1. Ru(0001), with a quarter layer of O in hcp hollows (2×2), C atom (bonded to H, 2 C and Mo, and to Ru of the surface) of intact adsorbed Mo(C6H6)2, coverage 0.99 per nm²: RPBE ΔSCF on r2SCAN+rVV10 geometries (remark: its lab check passed, but had no case like this; partly dissociated, with a bond stretched by over 18%; at best metastable, as a reacted form is lower; a bond of the surface opens) C 1s binding energy (referenced to the Fermi level, calibrated to one measured line) 284.48 eV
2. anatase TiO2(001) hydroxylated to 4.7 terminal OH groups/nm², C atom (in C7H18NSi, which has no bond to the surface; bonded to 2 H, N and C; one of 2 alike) of reacted trimethyl(pyrrolidino)silane (turned into C7H18NSi (with H from the slab, with no bond to the surface)), adsorbate coverage of 0.78 per nm²: r2SCAN ΔSCF on r2SCAN+rVV10 geometries (remark: its lab check passed, but had no case like this; the real surface's full reconstruction is left out; other products may be lower) BE(C 1s) relative to E_vac of the surface prior to adsorption (single-line experimental calibration) 291.98 eV
3. (0001) face of wurtzite-structure ZnO after hydroxylation, carrying 5.6 OH bridges per nm², C atom (in C5H13InNO; bonded to 2 H, C and In) of the adsorbed product of the step O-InMe(dmp)* + H2O → O-In(OH)(dmp)* + CH4 (earlier: InMe2(dmp) binds at O-H and loses Me as CH4; dmp = 3-dimethylaminopropyl), adsorbate coverage of 0.92 per nm²: r2SCAN ΔSCF on r2SCAN+rVV10 geometries (remark: its lab check passed, but had no case like this; the slab has an unscreened polarization field; the slab's own field lowers the top's lines by roughly 0.2 eV against the substrate's; the product may have lower forms) BE(C 1s) relative to E_vac of the surface prior to adsorption (single-line experimental calibration) 287.37 eV
4. clean (-111) face of ZrO2 in the monoclinic phase, C atom (in C4H9S; bonded to 2 H, C and S) of reacted BuSH (split into C4H9S (on Zr) and H (on O)), adsorbate coverage of 0.75 per nm²: PBEsol ΔSCF on r2SCAN+rVV10 geometries (remark: its lab check passed, but had no case like this; other products may be lower) BE(C 1s) relative to E_vac of the surface prior to adsorption (single-line experimental calibration) 289.97 eV
5. bare (111)-oriented copper surface, C atom (bonded to 2 H and 2 C) of intact adsorbed (3-dimethylaminopropyl)dimethylindium, adsorbate coverage of 1.14 per nm²: RPBE ΔSCF on r2SCAN+rVV10 geometries (remark: its lab check passed, but had no case like this; partly dissociated, with a bond stretched by over 18%; at best metastable, as a reacted form is lower) C 1s binding energy (referenced to the Fermi level, calibrated to one measured line) 284.28 eV
6. bare GaAs(110), C atom (in C4H10Ga; bonded to 2 H, C and Ga; one of 2 alike) of reacted GaEt3 (split into C4H10Ga (on As) and C2H5 (on Ga)), coverage 0.74 per nm²: PBEsol ΔSCF on r2SCAN+rVV10 geometries (remark: its lab check passed, but had no case like this; other products may be lower) BE(C 1s) relative to E_vac of the surface prior to adsorption (single-line experimental calibration) 288.90 eV
7. clean p(2×2)-reconstructed Si0.5Ge0.5(100) surface with asymmetric dimers, C atom (bonded to 3 H and Si; one of 3 alike) of intact adsorbed SiMe3Cl, adsorbate coverage of 0.82 per nm²: PBEsol ΔSCF on r2SCAN+rVV10 geometries (remark: its lab check passed, but had no case like this; one random arrangement of the alloy; at best metastable, as a reacted form is lower) BE(C 1s) relative to E_vac of the surface prior to adsorption (single-line experimental calibration) 289.67 eV
8. hydroxylated monoclinic HfO2(-111), with 2.3 terminal OH, 2.3 bridging OH and 2.3 H2O per nm², C atom (in C4H10AlO; bonded to 3 H and Al) of the adsorbed product of the step O-H* + AlMe2(OiPr) → O-AlMe(OiPr)* + CH4, coverage 0.76 per nm²: r2SCAN ΔSCF on r2SCAN+rVV10 geometries (remark: its lab check passed, but had no case like this; the product may have lower forms) BE(C 1s) relative to E_vac of the surface prior to adsorption (single-line experimental calibration) 288.63 eV
9. clean bixbyite In2O3(111) surface, C atom (bonded to 3 H and C; C-C 1.52 Å) of intact adsorbed iPrOH, adsorbate coverage of 0.56 per nm²: r2SCAN ΔSCF on r2SCAN+rVV10 geometries BE(C 1s) relative to E_vac of the surface prior to adsorption (single-line experimental calibration) 290.17 eV
10. β-Si3N4(0001) with 6.0 NH2 and 6.0 NH per nm², C atom (in a molecule with no bond to the surface; bonded to 3 H and N; one of 4 alike) of intact adsorbed W(NtBu)2(NMe2)2, coverage 0.67 per nm²: PBEsol ΔSCF on r2SCAN+rVV10 geometries (remark: its lab check passed, but had no case like this) BE(C 1s) relative to E_vac of the surface prior to adsorption (single-line experimental calibration) 289.88 eV
11. bare (110)-oriented tungsten surface, C atom (bonded to H and 2 C, and to 3 W of the surface; one of 2 alike) of intact adsorbed MgCp2, adsorbate coverage of 0.88 per nm²: RPBE ΔSCF on r2SCAN+rVV10 geometries (remark: its lab check passed, but had no case like this; partly dissociated, with a bond stretched by over 18%) C 1s binding energy (referenced to the Fermi level, calibrated to one measured line) 284.74 eV
12. (2×1)-reconstructed bare diamond(100) surface with unbuckled dimers, surface C atom (bonded to 3 C, and to O of the adsorbate; 0.1 Å above the adsorbate-free surface's top heavy atom) beside reacted acetylacetone (enol) (split into C5H7O2 (on C) and H (on C)), adsorbate coverage of 0.99 per nm²: r2SCAN ΔSCF on r2SCAN+rVV10 geometries (remark: other products may be lower) BE(C 1s) relative to E_vac of the surface prior to adsorption (single-line experimental calibration) 291.80 eV, ΔBE(C 1s) vs. the substrate peak 0.85 eV, initial-state term of ΔEB(C 1s) relative to the substrate line 0.78 eV, final-state relaxation term in BE(C 1s) − BE(substrate C 1s) 0.07 eV
13. bare (10-10) face of AlN, C atom (bonded to H, 2 C and Ru; one of 7 alike) of intact adsorbed Ru(EtCp)2, adsorbate coverage of 0.59 per nm²: HSE06 ΔSCF on r2SCAN+rVV10 geometries (remark: its lab check passed, but had no case like this; partly dissociated, with a bond stretched by over 18%) BE(C 1s) relative to E_vac of the surface prior to adsorption (single-line experimental calibration) 289.39 eV
14. Pt(111), with a quarter layer of O in fcc hollows (2×2), C atom (in C8H10O2Ru; bonded to 3 C and Ru; one of 2 alike) of the adsorbed product of the step Ru(dmbd)(CO)3 → Ru(dmbd)(CO)2* + CO* (dmbd = 2,3-dimethylbutadiene), coverage 0.94 per nm²: RPBE ΔSCF on r2SCAN+rVV10 geometries (remark: its lab check passed, but had no case like this; the program warned about the relaxation's electronic state; the product may have lower forms) C 1s binding energy (referenced to the Fermi level, calibrated to one measured line) 284.71 eV
15. bare (111)-oriented rhodium surface, C atom (bonded to O and Co, and to Rh of the surface; one of 3 alike) of intact adsorbed Co(CO)3(NO), adsorbate coverage of 1.01 per nm²: PBEsol ΔSCF on r2SCAN+rVV10 geometries (remark: its lab check passed, but had no case like this; at best metastable, as a reacted form is lower) C 1s binding energy (referenced to the Fermi level, calibrated to one measured line) 285.88 eV
16. bare (110)-oriented tantalum surface, C atom (in C14H17Ru; bonded to 2 H and 2 C; one of 2 alike) of reacted Ru(EtCp)2 (split into C14H17Ru (on Ta) and H (on Ta)), adsorbate coverage of 0.81 per nm²: PBEsol ΔSCF on r2SCAN+rVV10 geometries (remark: its lab check passed, but had no case like this; other products may be lower; a charge-transfer final state, so the main line may lie higher) C 1s binding energy (referenced to the Fermi level, calibrated to one measured line) 285.27 eV
17. bare (100) face of MgO, C atom (in a molecule with no bond to the surface; bonded to H, 2 C and Hf; one of 5 alike) of intact adsorbed HfCp(NMe2)3, adsorbate coverage of 0.71 per nm²: HSE06 ΔSCF on r2SCAN+rVV10 geometries (remark: its lab check passed, but had no case like this) BE(C 1s) relative to E_vac of the surface prior to adsorption (single-line experimental calibration) 290.06 eV
18. clean bixbyite Y2O3(111) surface, C atom (in CH3O; bonded to 3 H and O) of reacted MeOH (split into CH3O (on Y) and H (on O)), adsorbate coverage of 0.52 per nm²: PBEsol ΔSCF on r2SCAN+rVV10 geometries (remark: its lab check passed, but had no case like this; other products may be lower) BE(C 1s) relative to E_vac of the surface prior to adsorption (single-line experimental calibration) 291.20 eV
19. amorphous InGaZnO4 surface with OH at an areal density of 6.9 nm⁻², C atom (in a molecule with no bond to the surface; bonded to H, 2 C and Co; one of 5 alike) of intact adsorbed CoCp(CO)2, adsorbate coverage of 0.86 per nm²: HSE06 ΔSCF on r2SCAN+rVV10 geometries (remark: its lab check passed, but had no case like this; one small patch, and a learned potential made the glass; the surface is metastable, as it has a lower form) BE(C 1s) relative to E_vac of the surface prior to adsorption (single-line experimental calibration) 290.31 eV
20. bare NiSi(010), in the setting Pnma, whose b is the shortest axis, C atom (bonded to 2 H, N and C; one of 4 alike) of intact adsorbed Zr(NEtMe)4, coverage 0.44 per nm²: r2SCAN ΔSCF on r2SCAN+rVV10 geometries (remark: its lab check passed, but had no case like this; the thin slab distorts; the surface is metastable, as it has a lower form; partly dissociated, with a bond stretched by over 18%; a charge-transfer final state, so the main line may lie higher) C 1s binding energy (referenced to the Fermi level, calibrated to one measured line) 286.08 eV
21. α-cristobalite SiO2(101) with 2.4 OSiMe3 and 2.4 OH per nm², C atom (in a molecule with no bond to the surface; bonded to 3 F and C) of intact adsorbed CF3COOH, coverage 0.61 per nm²: r2SCAN ΔSCF on r2SCAN+rVV10 geometries (remark: its lab check passed, but had no case like this; one of several forms of this termination; at best metastable, as a reacted form is lower) BE(C 1s) relative to E_vac of the surface prior to adsorption (single-line experimental calibration) 297.90 eV
22. pristine α-Al2O3(1-102), C atom (bonded to 2 C and N) of intact adsorbed aniline, adsorbate coverage of 0.82 per nm²: HSE06 ΔSCF on r2SCAN+rVV10 geometries BE(C 1s) relative to E_vac of the surface prior to adsorption (single-line experimental calibration) 291.60 eV
23. monoclinic HfO2(001) slab confined between the (001) faces of two Ti3AlC electrodes, C atom (bonded to 1 Si at 1.99 Å and 5 Ti at 2.01 to 2.10 Å; bonded to the added Si; 2.0 Å into the electrode from the electrode's outer plane) at Si on Ti's site (in the electrode's outer plane) in a stack: r2SCAN ΔSCF (remark: atoms' shifts narrowly missed their lab check; one small model of the interface; atoms move off their sites; the stack's own moments are left out) C 1s BE (vs. EF, calibrated to one measured line) 282.31 eV, C 1s binding energy shift with respect to the average peak position within the electrode without the defect 0.32 eV
24. bare (110)-oriented molybdenum surface, C atom (bonded to O and Cr, and to 3 Mo of the surface; one of 3 alike) of intact adsorbed Cr(CO)6, adsorbate coverage of 0.89 per nm²: r2SCAN ΔSCF on r2SCAN+rVV10 geometries (remark: its lab check passed, but had no case like this) C 1s binding energy (referenced to the Fermi level, calibrated to one measured line) 284.55 eV
25. structurally distorted (100)-oriented cubic TaN with a bare surface, C atom (bonded to H and 2 C, and to Ta of the surface; C-C 1.36 to 1.47 Å, C-surface Ta 2.85 Å; one of 2 alike) of intact adsorbed MgCp2, adsorbate coverage of 0.65 per nm²: RPBE ΔSCF on r2SCAN+rVV10 geometries (remark: its lab check passed, but had no case like this; the thin slab distorts; the surface is metastable, as it has a lower form; partly dissociated, with a bond stretched by over 18%; the slab is probably too thin, so it may be 0.4 eV off) C 1s binding energy (referenced to the Fermi level, calibrated to one measured line) 284.50 eV
26. (111) face of silicon in which each topmost atom carries one CH3, surface C atom (bonded to 3 H, and to N of the adsorbate; 2.3 Å above the adsorbate-free surface's top heavy atom) beside reacted N2O (turned into CH3N2O (with CH3 from the slab, on Si)), adsorbate coverage of 0.87 per nm²: PBEsol ΔSCF on r2SCAN+rVV10 geometries (remark: other products may be lower) BE(C 1s) relative to E_vac of the surface prior to adsorption (single-line experimental calibration) 290.21 eV
27. bare (111)-oriented palladium surface, C atom (bonded to H, 2 C and Ru, and to Pd of the surface) of intact adsorbed Ru(EtCp)2, adsorbate coverage of 0.95 per nm²: r2SCAN ΔSCF on r2SCAN+rVV10 geometries (remark: its lab check passed, but had no case like this; partly dissociated, with a bond stretched by over 18%) C 1s binding energy (referenced to the Fermi level, calibrated to one measured line) 284.34 eV
28. bare (0001)-oriented cobalt surface, C atom (bonded to H and 2 C, and to Co of the surface; one of 3 alike) of intact adsorbed benzotriazole, adsorbate coverage of 1.19 per nm²: PBEsol ΔSCF on r2SCAN+rVV10 geometries (remark: its lab check passed, but had no case like this) C 1s binding energy (referenced to the Fermi level, calibrated to one measured line) 284.73 eV
29. fully NH-covered TiN(111), with NH on the N sites that continue the bulk lattice, C atom (bonded to H and 2 C) of intact adsorbed hexafluoroacetylacetone (enol), adsorbate coverage of 1.08 per nm²: r2SCAN ΔSCF on r2SCAN+rVV10 geometries (remark: its lab check passed, but had no case like this; an idealized termination; a bond of the surface opens) C 1s binding energy (referenced to the Fermi level, calibrated to one measured line) 284.99 eV
30. hydroxylated (0001) slab of hexagonal La2O3 (OH coverage: 10.0 nm⁻²), C atom (in C2H6In; bonded to 3 H and In; one of 2 alike) of the adsorbed product of the step O-H* + InMe3 → O-InMe2* + CH4, adsorbate coverage of 0.83 per nm²: PBEsol ΔSCF on r2SCAN+rVV10 geometries (remark: its lab check passed, but had no case like this; one of several forms of this termination; the surface is metastable, as it has a lower form; the product may have lower forms; a little less sure, as it converged slowly) BE(C 1s) relative to E_vac of the surface prior to adsorption (single-line experimental calibration) 288.05 eV
31. bare (10-10) face of GaN, C atom (bonded to H and 2 C, and to Ga of the surface; one of 2 alike) of intact adsorbed MgCp2, adsorbate coverage of 1.01 per nm²: PBEsol ΔSCF on r2SCAN+rVV10 geometries (remark: its lab check passed, but had no case like this; partly dissociated, with a bond stretched by over 18%) BE(C 1s) relative to E_vac of the surface prior to adsorption (single-line experimental calibration) 289.44 eV
32. hydroxylated rutile SnO2(110) with surface densities of 4.7 terminal and 4.7 bridging OH per nm², C atom (in C2H6GaO; bonded to 2 H, C and Ga) of the adsorbed product of the step O-GaEt2* + H2O → O-GaEt(OH)* + C2H6 (earlier: GaEt3 binds at O-H and loses Et as C2H6), adsorbate coverage of 0.78 per nm²: HSE06 ΔSCF on r2SCAN+rVV10 geometries (remark: its lab check passed, but had no case like this; the product may have lower forms) BE(C 1s) relative to E_vac of the surface prior to adsorption (single-line experimental calibration) 289.32 eV